Simulation summary

Q: What does PBEsol give for the (100) surface of LaRhSiN (P4/nmm) (5.9 Å film)?
A: The density of states within about 0.2 eV of the Fermi level is 0.631 states/eV per atom.

Task: estimate the vdW-DF result for W3Se5Te (Cm) (remark: doubtful: it includes the strain energy of another functional's geometry).
Answer: formation energy -0.26 eV/atom

Q: What does HSE06 give for a neutral Ge-on-Pd antisite (GePd) (10-fold site) in Pd6Ca2Ge3 (P31m) (33-atom cell)?
A: The density of states within about 0.4 eV of the Fermi level is 0.381 states/eV per atom.

Q: What does PET-OMat-S (machine-learned potential) give for the (100) surface of Y2Ag2Sn (P4/mbm) (15.2 Å film)?
A: The surface energy is 0.83 J/m2.

Task: estimate the WC result for AlNbTi (P63/mmc) (remark: doubtful: it includes the strain energy of another functional's geometry).
Answer: formation energy -0.33 eV/atom

Q: What does HSE06 give for the U2SbN2 (101) surface (I4/mmm) (7.3 Å film)?
A: The net magnetic moment is 0.60 μB/atom.

Q: What does r2SCAN give for Ir substituting for Bi in Ba2AlBiO6 (Fm-3m) (1 in 4) (remark: doubtful: the moment doesn't fit the electron count, so bands are partly filled on this k-mesh)?
A: The theoretical widest gap near the Fermi level is 1.153 eV and the theoretical gap between filled and empty levels is 0.000 eV.

Q: What does PBEsol give for Li2CaY3S6 (C2/m)?
A: The theoretical band gap is 0.00 eV.

Task: estimate the HSE06 result for the AcHO2 (100) surface (P21) (4.2 Å film).
Answer: electron affinity 1.19 eV

Task: estimate the PET-MAD-S 1.6 (machine-learned potential) result for RaLi2GeTe2Se2 (Fmm2).
Answer: transverse speed of sound in a polycrystal 1.465 km/s and elastic Debye temperature 156.5 K

Q: What does r2SCAN give for Hf substituting for Ta (site 1 of 3) in Ta3Nb5C4 (P3m1) (1 in 12)?
A: The lattice constant a is 3.129 Å, the lattice constant c is 19.91 Å, the mean distance from the doped site to its 3 nearest neighbours is 2.254 Å and the change in volume per atom is 0.472 %.

Q: What does HSE06 give for In substituting for Pd (site 1 of 3) in Ca2Pd4AgSb3 (P-4m2) (12.5% In)?
A: The density of states within about 0.4 eV of the Fermi level is 0.324 states/eV per atom.

Task: estimate the N12 result for the NbTiO4 (100) surface (Pmma) (3.9 Å film).
Answer: density of states within about 0.2 eV of the Fermi level 0.456 states/eV per atom, spin polarisation near the Fermi level 10.66 % and largest spin moment on one atom 0.478 μB

Q: What does mBEEF give for the (11-20) surface of LiBaBi (P63/mmc) (7.5 Å film)?
A: The electron affinity is 3.19 eV.

Q: What does r2SCAN give for the (11-20) surface of BaAgSi (P63/mmc) (4.4 Å film)?
A: The mean distance to the nearest neighbour is 2.727 Å, the distance between the film's outermost nuclei is 2.385 Å and the shortest distance between two atoms is 2.375 Å.

Task: estimate the HSE06 result for the Al4Ni3Pt (100) surface (I4/mmm) (10.3 Å film) (remark: doubtful: it includes the strain energy of another functional's geometry).
Answer: surface energy 1.60 J/m2